DFT results

| Formula | Symmetry | Case | Method | Remark | Surface energy [J/m2] |
|---|---|---|---|---|---|
| cubic CsPaO3 | Pm-3m | (310) facet | r²SCAN | - | 0.80 |
| cubic lead zirconate | - | (100) facet | r²SCAN | - | 0.67 |
| spinel ZnFe2O4 | Fd-3m | (311) surface | r²SCAN | may be polar | 1.24 |
| La12Ga20O47Te | P1 | (010) surface | r²SCAN | - | 1.10 |
| monoclinic Sn5O6 | P21/c | (100) facet, terminated at a different atomic plane | r2SCAN+rVV10 | - | 0.37 |
| tetragonal Hf3Ge | P42/n | (310) facet | r²SCAN | - | 2.03 |
| monoclinic Sc5HfC4 | C2/m | (100) facet | r2SCAN+rVV10 | - | 1.27 |
| cubic ordered Hf0.5Ti0.5W2 | F-43m | (311) facet | r²SCAN | - | 3.16 |
| monoclinic CsAsSe3 | P21 | (010) facet | r2SCAN+rVV10 | may be polar | 0.27 |
| hexagonal Sr5Bi3 | P63/mcm | (11-21) facet | r²SCAN | perhaps lowered by a distortion | 0.58 |
| Hf2GaSb3 | P-4m2 | (111) surface | r²SCAN | - | 1.04 |
| triclinic Mg3Al4Mo(HPO4)4(PO4)4·8H2O | P1 | (111) facet | r²SCAN | perhaps lowered by a distortion | 0.78 |
| orthorhombic SbO(AsO4) | P212121 | (001) facet | r²SCAN | - | 1.05 |
| orthorhombic TaNiB2 | Pnma | (001) facet, spin polarization neglected | r2SCAN+rVV10 | - | 3.30 |
| NiAs-type titanium arsenide | - | (10-11) facet | PBEsol | - | 1.63 |
| trigonal Fe2Co3Ge | P-3m1 | (01-11) facet | r²SCAN | - | 2.39 |